- Zr2Mo2C3 (space group C2/m): r2SCAN elongation of the Wulff shape 1.12, equilibrium morphology flatness 1.02, surface area fraction of the dominant form on the equilibrium crystal shape 61.4 %, surface energy weighted by Wulff facet area fractions 2.04 J/m^2, energy of formation of a 5 nm nanocrystal -0.386 eV/atom, degree of sphericity of the equilibrium crystal habit 0.85
- SrIn4 (space group I4/mmm): r2SCAN+rVV10 elongation of the Wulff shape 1.08, equilibrium morphology flatness 1, surface area fraction of the dominant form on the equilibrium crystal shape 56 %, surface energy weighted by Wulff facet area fractions 0.604 J/m^2, energy of formation of a 5 nm nanocrystal -0.267 eV/atom, degree of sphericity of the equilibrium crystal habit 0.94
- La5Ir2O12 (space group C2/m): r2SCAN elongation of the Wulff shape 1.095, equilibrium morphology flatness 1.3, surface area fraction of the dominant form on the equilibrium crystal shape 45 %, surface energy weighted by Wulff facet area fractions 0.99 J/m^2, energy of formation of a 5 nm nanocrystal -2.682 eV/atom, degree of sphericity of the equilibrium crystal habit 0.90
- Sc5Si2Sb2 (space group Cmce): r2SCAN+rVV10 elongation of the Wulff shape 1.01, equilibrium morphology flatness 1.385, surface area fraction of the dominant form on the equilibrium crystal shape 36 %, surface energy weighted by Wulff facet area fractions 1.21 J/m^2, energy of formation of a 5 nm nanocrystal -0.784 eV/atom, degree of sphericity of the equilibrium crystal habit 0.90
- Cs3Pt2Hg7 (space group I4/mmm): r2SCAN+rVV10 elongation of the Wulff shape 1, equilibrium morphology flatness 2.23, surface area fraction of the dominant form on the equilibrium crystal shape 54 %, surface energy weighted by Wulff facet area fractions 0.32 J/m^2, energy of formation of a 5 nm nanocrystal -0.179 eV/atom
- C49 hafnium disilicide (space group Cmcm): r2SCAN elongation of the Wulff shape 1.02, equilibrium morphology flatness 1.192, surface area fraction of the dominant form on the equilibrium crystal shape 28 %, surface energy weighted by Wulff facet area fractions 1.57 J/m^2, energy of formation of a 5 nm nanocrystal -0.360 eV/atom, degree of sphericity of the equilibrium crystal habit 0.95
- SmPdGa3 (space group I-4m2): r2SCAN+rVV10 elongation of the Wulff shape 1, equilibrium morphology flatness 1.1, surface area fraction of the dominant form on the equilibrium crystal shape 46 %, surface energy weighted by Wulff facet area fractions 1.39 J/m^2, energy of formation of a 5 nm nanocrystal -0.556 eV/atom, degree of sphericity of the equilibrium crystal habit 0.94
- CsUSbO6 (space group Imma): r2SCAN (remark: with most of the surface rearranged) elongation of the Wulff shape 1.09, equilibrium morphology flatness 1.03, surface energy weighted by Wulff facet area fractions 0.906 J/m^2, energy of formation of a 5 nm nanocrystal -2.362 eV/atom